Simulation summary

formula; symmetry; system; method; result
monoclinic Bi2O3(10-1); -; outermost layer Bi (out of BiO), subsurface O (out of BiO) and Bi; r2SCAN meta-GGA; "bulk CBM minus lowest unoccupied surface-state energy 0.20 eV; isotropic part of the surface stress tensor (positive for tension) 0.2 N/m"
BKN2Na2(100); I4/mmm; outermost layer BKN2Na2, subsurface BKN2Na2; r2SCAN meta-GGA; "Δz of surface B (positive away from the slab center) 0.03 Å; Δz of surface K (positive away from the slab center) -0.16 Å"